* alpha-quartz SiO2 (P3221), F on O's site next to F on O's site, charge -1, spin 1/2, about C1 symmetry, nucleus: F with 1 Si at 1.58 Å, part of the defect, 3.09 Å from the atom with the most spin: HSE06 hybrid DFT (remark: this charge is never the stable one; in a test radical the isotropic part was over 25% off the all-electron value) isotropic ¹⁹F hyperfine coupling constant -0.38 MHz, anisotropic ¹⁹F hyperfine constant b (A∥ = a + 2b) 0.98 MHz
* 4H-SiC, F atom occupying a C lattice site (F<sub>C</sub>), 4H polytype, charge +2, spin 1/2, on the quasi-cubic site of C, about Cs symmetry, nucleus: F with 2 Si at 1.87 to 1.90 Å, part of the defect, 2.5 Å from the atom with the most spin: HSE06 hybrid DFT (remark: this charge is never the stable one; in a test radical the isotropic part was over 25% off the all-electron value) isotropic ¹⁹F hyperfine coupling constant 1922 MHz, anisotropic ¹⁹F hyperfine constant b (A∥ = a + 2b) 52.5 MHz
* monoclinic HfO<sub>2</sub>, complex formed by a C atom occupying an O lattice site and an interstitial F atom (C<sub>O</sub>–F<sub>i</sub>), charge 0, spin 1/2, on the O site with 3 Hf at a mean 2.08 Å, about C1 symmetry, nucleus: F with 3 Hf at 2.17 to 2.45 Å and 1 O at 2.48 Å, part of the defect, 2.53 Å from the atom with the most spin: HSE06 hybrid DFT (remark: a lower, rearranged state exists; in a test radical the isotropic part was over 25% off the all-electron value) isotropic ¹⁹F hyperfine coupling constant 151 MHz, anisotropic ¹⁹F hyperfine constant b (A∥ = a + 2b) 35.0 MHz